Crystal & Symmetry & Functional & Result \\
\hline
La$_{4}$N$_{2}$SeS$_{2}$ & C2/m, No. 12 & r²SCAN+rVV10 & K/G 1.80; longitudinal sound velocity 3.73 km/s; shear wave velocity 2.11 km/s; mean sound velocity v$_{m}$ 2.35 km/s; characteristic Debye temperature Θ 240 K; amorphous limit of the lattice thermal conductivity 0.52 W m-1 K-1 \\
VO & Pmmn, No. 59 & r²SCAN+U & elastic stiffness C11 377 GPa; elastic stiffness C12 49.5 GPa; elastic stiffness C13 178 GPa; elastic stiffness C22 418 GPa; elastic stiffness C23 46.1 GPa; elastic stiffness C33 288 GPa \\
ZnSeO$_{3}$ & Pnma, No. 62 & r²SCAN shifted to the HSE06 gap & photon energy hν at the 1 per micron onset of direct absorption 5.52 eV; computed absorption edge offset above E$_{g}$ 0.34 eV; photon energy hν at the 10 per micron onset of direct absorption 5.82 eV; optical absorption coefficient for vertical transitions at a wavelength of 589 nm 0.00 per μm; photovoltaic efficiency limit of a 0.5 μm film from direct optical transitions 0.0 % \\
InHTe & C2/m, No. 12 & r²SCAN+rVV10 & computed min. direct gap 1.77 eV; computed band gap with SOC 1.42 eV \\
ZrNiRhZn & F$\bar{4}$3m, No. 216 & DFT (r2SCAN) & Zr 4d contribution to N(E$_{F}$) in states per eV per Zr atom 0.70; Ni 3d contribution to N(E$_{F}$) in states per eV per Ni atom 0.82; Rh 4d contribution to N(E$_{F}$) in states per eV per Rh atom 0.53; Zn 3d contribution to N(E$_{F}$) in states per eV per Zn atom 0.011 \\
NH$_{4}$Ga(NH$_{3}$)F$_{4}$ & C2/m, No. 12 & r²SCAN+rVV10 & mean Ga Bader volume 6.7 Å3; mean N Bader volume 13.6 Å3; mean H Bader volume 2.7 Å3; mean F Bader volume 14.2 Å3 \\
MnRuRhSn & F$\bar{4}$3m, No. 216 & DFT (r2SCAN) & DOS at the Fermi level (SOC included) 0.52 per eV per atom \\
W4Mo4Cr & Fmmm & DFT (r2SCAN) & computed band gap with SOC 0.00 eV \\
ZnCr$_{5}$S$_{8}$ & I$\bar{4}$m2, No. 119 & DFT (r2SCAN) & band-gap shift per unit pressure 18.5 meV/GPa; computed band-gap deformation potential dE_g/d ln V -1.69 eV; computed dE_g^dir/d ln V -1.55 eV; log-log slope of magnetic moment versus volume 0.32; hydrostatic bulk modulus 91.4 GPa \\
RhIrAl$_{2}$ & P4/mmm, No. 123 & DFT (r2SCAN) & rhodium electric field gradient (V$_{zz}$) 0.83 ×10²¹ V/m²; rhodium electric field gradient (EFG) asymmetry parameter 0.00; aluminum electric field gradient (V$_{zz}$) -0.02 ×10²¹ V/m² \\
Rb$_{2}$CmF$_{6}$ & P$\bar{6}$2m, No. 189 & DFT (r2SCAN) & abs(m$_{s}$) on Cm (SOC) 5.37 Bohr magnetons; net spin moment with SOC 5.80 μB per formula unit \\
BaAuZn & P$\bar{6}$m2, No. 187 & DFT (r2SCAN) & shear modulus 10.8 GPa; Young's modulus of elasticity 30.0 GPa; Poisson's ratio (μ) 0.38; density 7.92 g/cm³; hydrostatic bulk modulus 41.6 GPa; universal anisotropy factor A$_{U}$ 0.40 \\